{"compound": "CdS0.25Se0.75", "space_group": "P63mc", "system": "random alloy", "method": "r²SCAN+rVV10", "average first-neighbour Cd–S interatomic distance [Å]": 2.55, "average first-neighbour Cd–Se interatomic distance [Å]": 2.64}
{"compound": "trigonal InSiO₃", "space_group": "P3̄1m", "system": "O vacancy (V_O), in the growth environment that most promotes this defect", "method": "r²SCAN with HSE06 band edges", "defect formation energy with E_F halfway between the VBM and CBM [eV]": 1.66}
{"compound": "InGaZnO4", "space_group": "P2/m", "system": "Sn on In's site next to a vacancy of In, an ordered alloy", "method": "hybrid DFT (HSE06)", "pair binding energy ((Sn_In-V_In)⁻¹ from Sn_In⁺¹ + V_In⁻², positive = bound) [eV]": 1.00, "pair binding energy ((Sn_In-V_In)⁻² from Sn_In⁺¹ + V_In⁻³, positive = bound) [eV]": 1.22}
{"compound": "orthorhombic ZrMoGe", "space_group": "Pnma", "system": "neutral Ge vacancy (V_Ge), in the germanium-rich limit", "method": "DFT (r2SCAN)", "ΔE_f [eV]": 3.86}
{"compound": "monoclinic HfO₂", "system": "As at the O position (As_O), at (0.43, 0.17, 0.66), Wyckoff 4e, for the growth condition that minimizes the defect's E_f", "method": "r²SCAN with HSE06 band edges", "remark": "further charges may be stable", "defect formation energy of the +3 charge state for E_F at the valence band edge [eV]": -3.76, "defect formation energy of the +1 charge state for E_F at the valence band edge [eV]": 1.36, "defect formation energy of the 0 charge state for E_F at the valence band edge [eV]": 4.82, "defect formation energy of the -1 charge state for E_F at the valence band edge [eV]": 8.24}
{"compound": "Sr4Hf3SnO12", "space_group": "P-1", "system": "Sn vacancy", "method": "hybrid DFT (HSE06)", "(0/−4) thermodynamic transition level above the valence band edge [eV]": 1.79, "(0/−4) thermodynamic transition level below the conduction band edge [eV]": 4.14}
{"compound": "B2 PdAl", "space_group": "Pm-3m", "system": "(110) surface, ending in PdAl over PdAl", "method": "DFT (r2SCAN)", "outward displacement of the outermost Pd atoms relative to the slab centre [Å]": -0.09, "outward displacement of the outermost Al atoms relative to the slab centre [Å]": 0.02}
{"compound": "hexagonal MnRuAs(112̄1)", "space_group": "P6̄2m", "system": "outermost layer 2 As, subsurface 2 Mn", "method": "DFT (r2SCAN)", "workfunction [eV]": 4.36}